DFT results

crystal; symmetry; system; theory; remark; result
RuMn3O8; Pm; +0.8% uniaxial strain along [100]; DFT-PBEsol; "not the ground state; doubtful"; "DOS within ~0.4 eV of EF 0.257 states/eV per atom; electron spin polarization in an energy window around EF 32.85 %; largest local magnetic moment (spin contribution) 2.458 Bohr magnetons"
Al9Pt2Ca; P6/mmm; -; DFT-PBE; -; DOS within ~0.4 eV of EF 0.335 states/eV per atom
GeGa4Te7; P-3m1; -; DFT (LDA); -; DOS within ~0.4 eV of EF 0.465 states/eV per atom
Ti8N5; P-4m2; +1.5% biaxial strain in (100), no Poisson relaxation; DFT (r2SCAN); -; "DOS within ~0.4 eV of EF 0.560 states/eV per atom; E_strained − E_unstrained 6.920 meV atom⁻¹; mean in-plane stress (negative in compression) 6.554 GPa"
hexagonal NiMg2; -; +0.5% equibiaxial strain in (11-20); DFT (r2SCAN); -; DOS within ~0.4 eV of EF 0.476 states/eV per atom
Pt4GeSi3; Cmc21; +1% biaxial strain in the (001) plane, other dimensions held; DFT-PBE; -; "DOS within ~0.4 eV of EF 0.278 states/eV per atom; E_strained − E_unstrained 3.553 meV atom⁻¹; mean in-plane stress (negative in compression) 3.451 GPa"
Ir6HfBaSi4; P6/mmm; -; DFT (LDA); doubtful; DOS within ~0.4 eV of EF 0.358 states/eV per atom
MnFeTi4O8; F-43m; -1% biaxial strain in the (001) plane; DFT-PBEsol; -; "DOS within ~0.4 eV of EF 0.625 states/eV per atom; electron spin polarization in an energy window around EF -38.71 %; largest local magnetic moment (spin contribution) 4.159 Bohr magnetons; E_strained − E_unstrained 1.147 meV atom⁻¹; mean in-plane stress (negative in compression) -1.585 GPa"